the gas-phase reaction GaH2Cl → GaH + HCl by transition-state theory on ωB97M(2)//PBE0-D3(BJ) (remark: not checked against measurements) -> log10 of the high-pressure-limit unimolecular rate constant k∞ in s⁻¹ at 200 °C -12.2, log10 of the high-pressure-limit unimolecular rate constant k∞ in s⁻¹ at 300 °C -7.6, log10 of the high-pressure-limit unimolecular rate constant k∞ in s⁻¹ at 400 °C -4.4
Hf-doped wurtzite AlN with Hf on 12.5% of cation sites and charge-compensating vacancies on 4.17% of cation sites, 0 GPa, Al40Hf6N48 quasirandom supercell, single configuration, one polar domain by r²SCAN+rVV10 -> clamped-ion piezoelectric coefficient e33 -0.40 C/m², e33^int 2.82 C/m², elastic constant C33 without internal-strain relaxation 429 GPa
Si(CH3)(OH)* fragmentation step giving CH3* + SiOH* on an Ru(0001) slab by rev-vdW-DF2 -> length of the breaking C-Si bond in the transition state 2.31 angstrom, imaginary frequency of the transition state (magnitude, rigid slab) 158 1/cm, net charge on the adsorbate at the saddle point (Bader partitioning) 0.36 e, ΔZPE‡ (forward) -0.04 eV
diamond cubic Si, germanium-chromium pair (Ge_{Si}–Cr_{i}), charge +1, spin 5/2, about C2v symmetry, nucleus: Si with 4 Si at 2.33 to 2.35 Å, 4.82 Å from the atom with the most spin, mean of 2 alike by DFT-HSE06 (remark: the isotropic part lacks core polarization) -> A_iso(²⁹Si) -3.64 MHz, axial spin-dipolar term b of the ²⁹Si A-tensor (A∥ = a_iso + 2b) -0.25 MHz
Al-doped HfO2/SiO2 on Si(001), Si atom (bonded to 1 O at 1.64 Å and 3 Si at 2.35 to 2.39 Å; 0.6 Å into the Si from the Si/SiO2 interface at the channel's upper face) in a stack by HSE06 ΔSCF (remark: atoms' shifts narrowly missed their lab check; one small model of the interface; the frozen core made Si's shifts 12% too large in test molecules) -> Si 2p chemical shift from the average binding energy in the bulk-like region of the elemental Si 0.95 eV
elementary step HCOOH* + F* → HCOO* + HF* on Ir(211) by optB88-vdW//rev-vdW-DF2 (remark: the same calculation in rev-vdW-DF2 missed its lab check; a lower minimum lies just before the saddle; the saddle is mainly another motion than the bond's breaking) -> Ea relative to separately adsorbed reactants 0.06 eV
Cl atom elimination from CH2Cl upon gas-phase electron capture to leave the CH2⁻ anion by PBE0-D3(BJ)//ωB97X-D3(BJ) (remark: not checked against measurements) -> thermochemical threshold at 0 K 3.58 eV
reaction AlH(CH3CH(CH3)O)* → Al(CH3CH(CH3)O)* + H* on Al-terminated γ-TiAl(110) by r²SCAN+rVV10//rev-vdW-DF2 (remark: the same calculation in rev-vdW-DF2 missed its lab check; the slab's lower magnetic state isn't used) -> activation energy from the adsorbed reactant 0.51 eV
neutral hydrolysis of the Si–N bond in SiH(NH2)2-NHSiH3 (a cluster model of H-rich nitride or polysilazane) in aqueous solution, in neat water with 3 additional explicit waters, associative route by ωB97M-V/SMD//B3LYP-D4 (remark: this method missed its lab check) -> ΔGRC relative to isolated reactants (T = 25 °C) 13.9 kJ mol⁻¹, first transition-state free energy referenced to the reactants at infinite separation (silicon–oxygen bond formation, 25 °C) 74.8 kJ mol⁻¹, ΔG(INT1, adduct) at 25 °C relative to separated reactants -13.9 kJ mol⁻¹, Gibbs energy ΔG of transition state 2 (transfer of hydrogen) relative to the infinitely separated reactants at 25 °C 24.0 kJ mol⁻¹, Gibbs free energy change from the separated reactants to the second intermediate, an adduct, at 25 °C 23.2 kJ mol⁻¹, G_rel of the 3rd intermediate (adduct, T = 25 °C, zero at isolated reactants) 9.2 kJ mol⁻¹
SiO2(101) (α-cristobalite, single SiOH: 4.9 nm⁻²), C atom (in C6H16NSi; bonded to 3 H and C; one of 2 alike) of the adsorbed product of the step O-H* + SiMe3(NEt2) → O-SiMe2(NEt2)* + CH4, coverage 0.61 × 10¹⁴ cm⁻² by PBEsol ΔSCF on r²SCAN+rVV10 geometries (remark: not checked against measurements; the product may have lower forms) -> core-level C 1s binding-energy shift (relative to C bonded to 3 H and C in gaseous SiMe3(NEt2)) 0.08 eV
STHs (O-O peroxide defect, q = +2) in a-In-Zn-O (In/Zn = 1/2) by HSE06 (relaxed in HSE06) (remark: a learned potential made the glass; not checked against measurements, and a related check on crystals missed) -> standard deviation over sites at the top of the valence band of the effective correlation energy U 0.23 eV
unsupported 6-cation-layer HfO2 (110) slab cleaved from the tetragonal P42/nmc phase, orientation given for a 3.6 × 3.6 × 5.2 Å bulk cell, each surface carrying 4 adsorbed H2O per 26 Å² by PBEsol on r²SCAN+rVV10 geometries (remark: not checked against measurements; some molecules are loosely bound and turn easily; sensitive to the arrangement of H) -> magnitude of the vacuum-level step across the film 0.01 eV
gaseous SiF2(NHMe)⁺, singlet, cation of: difluoro(methylamido)silicon by ωB97X-D3(BJ) -> central atom–ligand distance d(Si–F) 1.539 angstrom, interatomic distance d(Si-N) 1.616 angstrom, F-Si-F bond angle 116 degrees, ∠F–Si–N 122 degrees
zinc blende Si0.5Ge0.5, silicon self-interstitial (Si_{i}), ordered compound, not a random alloy, M_tot(q = +1) = 1 μB, M_tot(q = 0) = 0 μB by HISS (remark: one charge is never the lowest (negative U)) -> ΔQ in the one-dimensional configuration coordinate diagram (+1/0) 4.94 amu^½ Å, largest atomic displacement between the +1 and 0 charge states 0.63 angstrom
reaction RuF2(CO)4(g) + e⁻ → RuF(CO)4⁺(g) + F⁻(g) + e⁻ by PBE0-D3(BJ)//ωB97X-D3(BJ) (remark: not checked against measurements) -> thermochemical threshold at 0 K 8.16 eV
Si–Si bond cleavage in the silicon cluster model SiH2(SiH3)-SiH3 by OH⁻ in the presence of N(CH3)4⁺ in aqueous solution, explicit solvation by 3 extra waters, 1 molar etchant in preassociated form, associative channel by ωB97M-V/SMD//B3LYP-D4 (remark: this method missed its lab check) -> gas-phase electronic contribution to ΔG‡ at 25 °C -93.2 kJ mol⁻¹, continuum solvation contribution to ΔG‡ at 25 °C 72.4 kJ mol⁻¹, ZPE correction to the activation free energy at 25 °C 12.1 kJ mol⁻¹, thermal enthalpy contribution to ΔG‡ at 25 °C -1.8 kJ mol⁻¹, entropic contribution (−TΔS‡) to the Gibbs free energy of activation at 25 °C 56.3 kJ mol⁻¹
borophosphosilicate glass with three B and two P to 14 Si (modelled as Si28B6P4O75), reaction B-O + HCl → B-Cl + H-O of one molecule with one B-O bond, at one 1.37 Å bond picked for a low transition state, with the attacked B bonded to 3 O, and the leaving O to 1 B and 1 Si at an angle of 118° to the bond by PBE0-D3(BJ) on r²SCAN+rVV10 geometries (remark: barely checked against measurements; the glass is a bond-switching model; probably about 0.2 eV too low, to judge by coupled cluster on molecules; the attacked bond doesn't fully break) -> transition-state energy relative to the gas-phase molecule and pristine glass 0.81 eV, E_act with respect to the molecule's most favorable state next to the bond 1.36 eV
melt-quenched amorphous InGaZnO4 (quench rate 3 K/ps), Ga atom (bonded to 5 O; to 4 O without the defect; 3.99 Å from the defect) at interstitial H (charge -1; as H on metal; nearest metals In at 1.9 Å, Zn at 1.9 Å, Zn at 2.5 Å, In at 3.2 Å and In at 3.3 Å) by DFT-r2SCAN (remark: not checked against measurements; a learned potential made the glass; usually not the lowest form at this charge; includes a lasting rearrangement of the glass; without the cell's charged background, about 0.2 eV higher per unit of positive charge; with the core hole its sign may differ) -> initial-state Ga 1s binding energy relative to the average for gallium in the defect-free film -0.40 eV, initial-state gallium 1s core-electron binding energy minus that of the same atom without the defect -0.26 eV
gaseous BH2(OEt), name: ethoxyborane by ωB97X-D3(BJ) -> central atom–ligand distance d(B–H) 1.197 angstrom, interatomic distance d(B-O) 1.344 angstrom, H-B-H bond angle 123 degrees, smallest angle subtended at boron by its hydrogen and oxygen neighbours 117 degrees, largest H–B–O bond angle 120 degrees
[ScF(OH)(H2O)4]⁺ cation in water, geometry: octahedral, multiplicity: 1 by B3LYP-D4/C-PCM with no outer waters -> bond length d(Sc-F) 1.923 angstrom, r(Sc-OH) 1.942 angstrom, minimum Sc–O(H2O) bond distance 2.199 angstrom, longest Sc–O(aqua) distance 2.256 angstrom
gallium zinc oxide (amorphous, 5 Ga per 1 Zn), Ga atom (bonded to 5 O; 3.59 Å from the defect) at interstitial H (charge +1; as a hydroxyl; nearest metals Ga at 2.5 Å, Zn at 2.6 Å, Ga at 2.8 Å, Ga at 3.4 Å and Zn at 3.5 Å) by DFT-r2SCAN (remark: such values missed their lab check; a learned potential made the glass; includes a lasting rearrangement of the glass; the sign means little, as η is near 1) -> gallium-71 quadrupolar coupling C_Q 19.3 MHz, EFG asymmetry parameter η 0.95
β-Si3N4(0001) with a mixed termination of 6.0 NH2 nm⁻² and 6.0 NH nm⁻², etch step (*N)2(*NH)Si(OH) + HF(g) + H2O(g) → (*N)2SiF(OH)···*NH2 + H2O(g) (HF adding across the Si-N back bond (to *NH), with H2O as the proton's relay), 1.50 nm² supercell by transition-state theory on r²SCAN+rVV10 (remark: this method missed its lab check on barriers; the products lie above the transition state) -> log10 of the rate constant in s⁻¹ for passage from the adsorbed state through the TS at 25 °C -8.0, log10 of the rate constant in s⁻¹ for passage from the adsorbed state through the TS at 250 °C 0.5, log10 of the rate constant in s⁻¹ for passage from the adsorbed state through the TS at 600 °C 5.0
hydroxylated m-ZrO2(-111) slab carrying 4.5 bridging OH per nm², reaction O-H* + RuCpEt(CO)2 → O-Ru(C5H5)(CO)2* + C2H6 (RuCpEt(CO)2 = dicarbonyl(cyclopentadienyl)(ethyl)ruthenium), 1.33 nm² surface unit cell by r²SCAN+rVV10 (remark: not checked against measurements) -> E(adsorbed products) − E(separated reactants) -1.08 eV, overall energy change of reaction from isolated reactants to isolated products -0.79 eV, E_des of the gaseous product 0.29 eV
glassy AlOF, reaction Al* + 3 F* + Al(CH3)3(g) → Al vacancy + AlF2(CH3)(g) + AlF(CH3)2(g) at a top Al atom (originally bonded to 4 F and 2 O), reconstructed surface, 1.39 nm² cell by rev-vdW-DF2//r²SCAN+rVV10 (remark: r2SCAN+rVV10 missed its lab check on which materials etch; one site of one small amorphous model) -> overall energy of reaction per atom etched 4.24 eV